Simulation summary

BaSrTi2O6 in Pm, +1.6% biaxial strain in the (100) plane, other dimensions held
functional: DFT-PBEsol
energy difference ΔE with respect to the unstrained lattice: 5.777 meV/atom
direction-averaged in-plane stress σ$_{ip}$ (positive for tension): 4.819 GPa

MoSeS in P-3m1, +3.6% biaxial strain in the (0001) plane, other dimensions held
functional: PET-MAD-S 1.6+D3(BJ) (machine-learned potential)
energy difference ΔE with respect to the unstrained lattice: 31.31 meV/atom
direction-averaged in-plane stress σ$_{ip}$ (positive for tension): 6.867 GPa

B$_{2}$NP in P3m1, No. 156, +2% biaxial strain in the (11-20) plane, other dimensions held
functional: PET-MAD-S 1.6 (machine-learned potential)
energy difference ΔE with respect to the unstrained lattice: 12.14 meV/atom
direction-averaged in-plane stress σ$_{ip}$ (positive for tension): 10.71 GPa

In4AsPSb2 in Pm, +2% uniaxial strain along [100]
functional: DFT-PBE
energy difference ΔE with respect to the unstrained lattice: 1.653 meV/atom
uniaxial normal stress (compression negative): 0.847 GPa

Hg$_{2}$Zn$_{2}$Se$_{3}$Te in Pm, No. 6, +1.2% uniaxial strain along [100]
functional: PET-OMAD-S (machine-learned potential)
energy difference ΔE with respect to the unstrained lattice: 0.900 meV/atom
uniaxial normal stress (compression negative): 0.893 GPa

WIn$_{6}$O$_{12}$ in R$\bar{3}$, No. 148, +1.5% biaxial strain in the (0001) plane, other dimensions held
functional: DFT-PBEsol
energy difference ΔE with respect to the unstrained lattice: 5.159 meV/atom
direction-averaged in-plane stress σ$_{ip}$ (positive for tension): 4.991 GPa

Sn$_{2}$Ni$_{3}$Sb$_{2}$ in Cm, No. 8, -1% biaxial strain in the (001) plane
functional: SevenNet-0 (machine-learned potential)
energy difference ΔE with respect to the unstrained lattice: 0.880 meV/atom
direction-averaged in-plane stress σ$_{ip}$ (positive for tension): -0.777 GPa

ZnMgO$_{2}$ in Cm, No. 8, -1% biaxial strain in the (001) plane
functional: rigid-ion Morse (force field)
energy difference ΔE with respect to the unstrained lattice: 1.250 meV/atom
direction-averaged in-plane stress σ$_{ip}$ (positive for tension): -1.687 GPa

Zr$_{2}$Al$_{4}$C$_{5}$ in R$\bar{3}$m, No. 166, +1.5% biaxial strain in the (0001) plane
functional: PET-MAD-S 1.6 (machine-learned potential)
energy difference ΔE with respect to the unstrained lattice: 7.379 meV/atom
direction-averaged in-plane stress σ$_{ip}$ (positive for tension): 6.364 GPa

As$_{4}$Se$_{3}$S$_{3}$, 2D slab, +1% uniaxial strain along a shortest lattice vector
functional: PET-OMAD-S (machine-learned potential)
remark: doubtful: it relaxed to a cell whose proportions differ from the given one's by over 8%
energy difference ΔE with respect to the unstrained lattice: 0.138 meV/atom
uniaxial stress as force per unit width (positive for tension): 0.091 N/m

AlGa$_{2}$InSb$_{4}$ in R3m, No. 160, +3% biaxial strain in the (0001) plane
functional: DFT-PBEsol
energy difference ΔE with respect to the unstrained lattice: 16.18 meV/atom
direction-averaged in-plane stress σ$_{ip}$ (positive for tension): 2.740 GPa

Ba2ZrTiO6 in P4mm, -3.6% biaxial strain in the (001) plane
functional: DFT-PBE
energy difference ΔE with respect to the unstrained lattice: 24.19 meV/atom
direction-averaged in-plane stress σ$_{ip}$ (positive for tension): -5.793 GPa